Simulation summary

G0W0@ωB97X-D3(BJ)//ωB97X-D3(BJ) gives gaseous Ti(NHtBu)(OMe)3 (name: (tert-butylamido)trimethoxotitanium) (remark: not checked against measurements) an ionization energy of occupied level 1, counted from the highest, degenerate levels grouped of 8.5 eV, an ionization energy of occupied level 2, counted from the highest, degenerate levels grouped of 9.9 eV, an ionization energy of occupied level 3, counted from the highest, degenerate levels grouped of 10.4 eV, an ionization energy of occupied level 4, counted from the highest, degenerate levels grouped of 10.6 eV, an ionization energy of occupied level 5, counted from the highest, degenerate levels grouped of 11.0 eV and an ionization energy of occupied level 6, counted from the highest, degenerate levels grouped of 11.2 eV.
G0W0@ωB97X-D3(BJ)//ωB97X-D3(BJ) predicts that gaseous ZnMe(nBu) (name: butyl(methyl)zinc) has an ionization energy of occupied level 1, counted from the highest, degenerate levels grouped of 9.0 eV.
G0W0@ωB97X-D3(BJ)//ωB97X-D3(BJ) gives gaseous CH2=CHCN (name: acrylonitrile) an ionization energy of occupied level 1, counted from the highest, degenerate levels grouped of 11.1 eV, an ionization energy of occupied level 2, counted from the highest, degenerate levels grouped of 12.7 eV, an ionization energy of occupied level 3, counted from the highest, degenerate levels grouped of 13.4 eV, an ionization energy of occupied level 4, counted from the highest, degenerate levels grouped of 13.8 eV, an ionization energy of occupied level 5, counted from the highest, degenerate levels grouped of 14.9 eV and an ionization energy of occupied level 6, counted from the highest, degenerate levels grouped of 16.7 eV.
G0W0@ωB97X-D3(BJ)//ωB97X-D3(BJ) predicts that gaseous Hf(iPr)(NMe2)3 (name: tris(dimethylamido)(isopropyl)hafnium) (remark: not checked against measurements) has an ionization energy of occupied level 1, counted from the highest, degenerate levels grouped of 7.9 eV, an ionization energy of occupied level 2, counted from the highest, degenerate levels grouped of 8.4 eV, an ionization energy of occupied level 3, counted from the highest, degenerate levels grouped of 11.0 eV, an ionization energy of occupied level 4, counted from the highest, degenerate levels grouped of 11.0 eV, an ionization energy of occupied level 5, counted from the highest, degenerate levels grouped of 11.3 eV and an ionization energy of occupied level 6, counted from the highest, degenerate levels grouped of 11.4 eV.
G0W0@ωB97X-D3(BJ)//ωB97X-D3(BJ) predicts that gaseous Sn(MeCp)2 (name: bis(methylcyclopentadienyl)tin) has an ionization energy of occupied level 1, counted from the highest, degenerate levels grouped of 7.7 eV.
G0W0@ωB97X-D3(BJ)//ωB97X-D3(BJ) gives gaseous BMe2(OSiH3) (name: dimethyl(siloxy)borane) an ionization energy of occupied level 1, counted from the highest, degenerate levels grouped of 10.8 eV, an ionization energy of occupied level 2, counted from the highest, degenerate levels grouped of 12.0 eV, an ionization energy of occupied level 3, counted from the highest, degenerate levels grouped of 12.5 eV, an ionization energy of occupied level 4, counted from the highest, degenerate levels grouped of 13.3 eV, an ionization energy of occupied level 5, counted from the highest, degenerate levels grouped of 13.7 eV and an ionization energy of occupied level 6, counted from the highest, degenerate levels grouped of 13.8 eV.
G0W0@ωB97X-D3(BJ)//ωB97X-D3(BJ) gives gaseous TaO2F (name: fluorodioxotantalum) (remark: not checked against measurements) an ionization energy of occupied level 1, counted from the highest, degenerate levels grouped of 10.9 eV, an ionization energy of occupied level 2, counted from the highest, degenerate levels grouped of 11.9 eV, an ionization energy of occupied level 3, counted from the highest, degenerate levels grouped of 12.1 eV, an ionization energy of occupied level 4, counted from the highest, degenerate levels grouped of 12.5 eV, an ionization energy of occupied level 5, counted from the highest, degenerate levels grouped of 13.0 eV and an ionization energy of occupied level 6, counted from the highest, degenerate levels grouped of 13.5 eV.
G0W0@ωB97X-D3(BJ)//ωB97X-D3(BJ) gives gaseous SeCl3 (name: selenium trichloride) (remark: not checked against measurements) an ionization energy of occupied level 1, counted from the highest, degenerate levels grouped of 9.6 eV, an ionization energy of occupied level 2, counted from the highest, degenerate levels grouped of 10.9 eV, an ionization energy of occupied level 3, counted from the highest, degenerate levels grouped of 11.2 eV, an ionization energy of occupied level 4, counted from the highest, degenerate levels grouped of 11.6 eV, an ionization energy of occupied level 5, counted from the highest, degenerate levels grouped of 11.9 eV and an ionization energy of occupied level 6, counted from the highest, degenerate levels grouped of 12.1 eV.